Calculated properties

| crystal | case | functional | remark | result |
|---|---|---|---|---|
| cyclo[CH2CH2CH2CH2CH2] adsorbed on Rh(100) | - | optB88-vdW//rev-vdW-DF2 | the same calculation in rev-vdW-DF2 missed its lab check | adsorption energy (negative if bound) -0.75 eV; formation energy (against CH4(g) and H2(g)) 2.73 eV |
| atomic Cl adsorbed on Al-terminated D023-ZrAl3(110) | - | rev-vdW-DF2 | this method missed its lab check | adsorption energy (negative if bound) -4.11 eV; formation energy (against HCl(g) and H2(g)) -1.83 eV |
| Hf(NMe2)4 adsorbed on bare tetragonal SrTiO3(001), TiO2-ended | molecular adsorption, coverage 0.83 nm⁻² | r²SCAN+rVV10 | not checked against measurements; partly dissociated, with a bond stretched by over 18%; the real surface's reconstruction is left out; at best metastable, as a reacted form is lower in r2SCAN+rVV10; a bond of the surface opens | adsorption energy (negative if bound) -4.41 eV |
| Mo(N(CH3)2)4 adsorbed on Si-terminated tetragonal MoSi2(112) precovered with 4.8 H per nm² | cell cross-section 1.65 nm^2 | RPBE//rev-vdW-DF2 | the same calculation in rev-vdW-DF2 missed its lab check on clean surfaces | adsorption energy (negative if bound) -0.10 eV |
| MeOH adsorbed on bare amorphous HfO2 | molecular adsorption, coverage 0.84 nm⁻² | RPBE-D3//r²SCAN+rVV10 | not checked against measurements; one small patch, and a learned potential made the glass; at best metastable, as a reacted form is lower in r2SCAN+rVV10 | adsorption energy (negative if bound) -1.48 eV |
| MeCpH adsorbed on Si-terminated ZrSi2(021) (axes c < a < b) | MeCpH: 1-methylcyclopentadiene | rev-vdW-DF2 | this method missed its lab check | adsorption energy (negative if bound) -1.50 eV; formation energy (against CH4(g) and H2(g)) 4.97 eV |
| MgCp2 adsorbed on Si0.5Ge0.5(100), with OH on each dimer's Si and H on its Ge, on alternate sides of the row | molecular adsorption, coverage 0.82 nm⁻² | RPBE-D3//r²SCAN+rVV10 | not checked against measurements; one random arrangement of the alloy | adsorption energy (negative if bound) -0.75 eV |
| cyclo[CH2CH2CH2CHCH] adsorbed on Mo/N-terminated β-Mo2N(001) | - | rev-vdW-DF2 | this method missed its lab check | adsorption energy (negative if bound) -1.66 eV; formation energy (against CH4(g) and H2(g)) 3.15 eV |
| Pt(MeCp)Me3 adsorbed on GaN(0001), with NH2 on three in four of the top Ga atoms and NH3 on the rest | molecular adsorption, coverage 0.95 nm⁻² | RPBE-D3//r²SCAN+rVV10 | not checked against measurements; the slab has an unscreened polarization field | adsorption energy (negative if bound) -0.61 eV |
| SiH2Cl2 adsorbed on Ge(111)-(1×1)-Cl with monolayer Cl termination of the top Ge atoms | molecular adsorption, coverage 0.80 nm⁻² | RPBE-D3//r²SCAN+rVV10 | not checked against measurements | adsorption energy (negative if bound) -0.23 eV |
| adsorbed HCOOH on Mo(110) with preadsorbed CO at 10.7 per nm² | cell cross-section 1.12 nm^2 | RPBE//rev-vdW-DF2 | the same calculation in rev-vdW-DF2 missed its lab check on clean surfaces | adsorption energy (negative if bound) 0.69 eV; change in adsorption energy from the clean surface (positive if weaker) 1.36 eV |
| Al(C2H5)3 adsorbed on Al-terminated RuAl(100) carrying 2.5 preadsorbed C2H5C5H4 per nm² | cell cross-section 1.61 nm^2 | r²SCAN+rVV10//rev-vdW-DF2 | the same calculation in rev-vdW-DF2 missed its lab check on clean surfaces | adsorption energy (negative if bound) -0.88 eV |
| Al(N(CH3)2)3 adsorbed on Al-terminated θ-CuAl2(001) precovered with 2.2 Me-amd per nm² | 1.83 nm² cell, Me-amd: N,N'-dimethylacetamidinate | optB88-vdW//rev-vdW-DF2 | the same calculation in rev-vdW-DF2 missed its lab check on clean surfaces; the layer rearranges into a higher form than its reference, and a lower one may exist; the layer has a lower arrangement that the search missed | adsorption energy (negative if bound) -2.15 eV; change in adsorption energy from the clean surface (positive if weaker) 0.65 eV |
| Ir(acac)3 adsorbed on Ir(111) precovered with 3.7 CO per nm² | 1.61 nm² cell, acac: acetylacetonate | rev-vdW-DF2 | this method missed its lab check on clean surfaces | adsorption energy (negative if bound) -1.60 eV; change in adsorption energy from the clean surface (positive if weaker) 0.62 eV |
| atomic I adsorbed on Ni-terminated δ-Ni2Si(100) (axes b < a < c) precovered with 22.9 Ni per nm² | cell cross-section 1.05 nm^2 | optB88-vdW//rev-vdW-DF2 | the same calculation in rev-vdW-DF2 missed its lab check on clean surfaces | adsorption energy (negative if bound) -3.24 eV; change in adsorption energy from the clean surface (positive if weaker) -0.18 eV |
| CH3CH(CH3)OH adsorbate on Ru(0001) predosed with 1.3 hfac per square nanometre | 1.59 nm² cell, hfac: hexafluoroacetylacetonate | r²SCAN+rVV10//rev-vdW-DF2 | the same calculation in rev-vdW-DF2 missed its lab check on clean surfaces | adsorption energy (negative if bound) -1.55 eV |
| SiCl4 adsorbed on Si-terminated tetragonal WSi2(112) precovered with 4.0 N(CH3)2 per nm² | 1.24 nm² cell | RPBE//rev-vdW-DF2 | the same calculation in rev-vdW-DF2 missed its lab check on clean surfaces | adsorption energy (negative if bound) 0.33 eV; change in adsorption energy from the clean surface (positive if weaker) 0.10 eV |
| OH adsorbed on amorphous Ta2O5 with 4.7 OH per nm² | molecular adsorption, coverage 0.79 nm⁻² | RPBE-D3//r²SCAN+rVV10 | not checked against measurements; one small patch, and a learned potential made the glass; the surface is metastable, as it has a lower form; at best metastable, as a reacted form is lower in r2SCAN+rVV10 | adsorption energy (negative if bound) -1.31 eV |
| AlI3 on the Al-precovered (16.4 atoms nm⁻²), Al/Sc-terminated Al3Sc(111) surface | cell cross-section 1.16 nm^2 | optB88-vdW//rev-vdW-DF2 | the same calculation in rev-vdW-DF2 missed its lab check on clean surfaces; the surface itself rearranges; the layer rearranges into a lower form than its reference; an adsorbed state may be short-lived | adsorption energy (negative if bound) -2.37 eV; change in adsorption energy from the clean surface (positive if weaker) 0.17 eV |
| N2O adsorbed on Si(111)-(1×1)-Cl with monolayer Cl termination of the top Si atoms | molecular adsorption, coverage 0.87 nm⁻² | HSE06-D3//r²SCAN+rVV10 | not checked against measurements | adsorption energy (negative if bound) -0.13 eV |
| CH4* on bixbyite Y2O3(111) fluorinated to 9.3 F per nm² | molecular adsorption, coverage 0.52 nm⁻² | HSE06-D3//r²SCAN+rVV10 | not checked against measurements; one of several forms of this termination | adsorption energy (negative if bound) -0.22 eV |
| Al(iPr-amd)I2 adsorbed on Al-terminated Ni2Al3(10-11) | iPr-amd: N,N'-diisopropylacetamidinate | optB88-vdW//rev-vdW-DF2 | the same calculation in rev-vdW-DF2 missed its lab check; some starts fell apart, so it may be short-lived | adsorption energy (negative if bound) -2.32 eV; formation energy (against Al(s), CH4(g), NH3(g), HI(g) and H2(g)) 0.58 eV |
| SiHCl3 on fluorinated bixbyite In2O3(111) (3.4 bridging F/nm²) | molecular adsorption, coverage 0.56 nm⁻² | ωB97M-V//r²SCAN+rVV10 | not checked against measurements; at best metastable, as a reacted form is lower in r2SCAN+rVV10 | adsorption energy (negative if bound) -1.00 eV |
| PH3/α-cristobalite SiO2(101) with 4.9 Cl nm⁻² | molecular adsorption, coverage 0.61 nm⁻² | HSE06-D3//r²SCAN+rVV10 | not checked against measurements | adsorption energy (negative if bound) -0.28 eV |